Computed values

crystal & case & theory & remark & result \\
\hline
bare Ta(110) surface & surface Ta atom (bonded to 10 Ta, and to C and O of the adsorbate; 0.1 Å above the adsorbate-free surface's top heavy atom; one of 4 alike) beside the adsorbed product of the step Ru(dmbd)(CO)3 → Ru(dmbd)(CO)2* + CO* (dmbd = 2,3-dimethylbutadiene), coverage 0.81 per nm² & RPBE ΔSCF on r2SCAN+rVV10 geometries & its lab check passed, but had no case like this; the product may have lower forms & core-level Ta 4f7/2 binding energy (from the Fermi level, calibrated to one measured line) 22.20 eV; core-level Ta 4f7/2 binding-energy shift (relative to the substrate's own line) 0.64 eV \\
distorted, bare (100) slab of cubic TaN & surface Ta atom (bonded to 5 N, and to N of the adsorbate; 0.6 Å below the adsorbate-free surface's top heavy atom) beside reacted N2O (split into N2 (on Ta) and O (on Ta)), coverage 0.65 per nm² & r2SCAN ΔSCF on r2SCAN+rVV10 geometries & its lab check passed, but had no case like this; the thin slab distorts; the surface is metastable, as it has a lower form; the slab is probably too thin, so it may be 0.4 eV off; its calibration, in a metal, may not carry over; other products may be lower & core-level Ta 4f7/2 binding energy (from the Fermi level, calibrated to one measured line) 23.81 eV \\
OH-terminated amorphous Al2O3 (7.2 OH nm⁻²) & Ta atom (bonded to 5 F, and to 3 O of the surface) of intact adsorbed TaF5, coverage 0.90 per nm² & r2SCAN ΔSCF on r2SCAN+rVV10 geometries & its lab check passed, but had no case like this; one small patch, and a learned potential made the glass; the surface is metastable, as it has a lower form; its calibration, in a metal, may not carry over; a bond of the surface opens; less sure for a transition metal in a compound & core-level Ta 4f7/2 binding energy (from the vacuum level of the adsorbate-free surface, calibrated to one measured line) 32.69 eV \\
OH-terminated amorphous InGaZnO4 (6.9 OH nm⁻²) & Ta atom (bonded to 5 N, and to O of the surface) of intact adsorbed Ta(NMe2)5, coverage 0.86 per nm² & r2SCAN ΔSCF on r2SCAN+rVV10 geometries & its lab check passed, but had no case like this; one small patch, and a learned potential made the glass; the surface is metastable, as it has a lower form; its calibration, in a metal, may not carry over; at best metastable, as a reacted form is lower; less sure for a transition metal in a compound & core-level Ta 4f7/2 binding energy (from the vacuum level of the adsorbate-free surface, calibrated to one measured line) 29.55 eV \\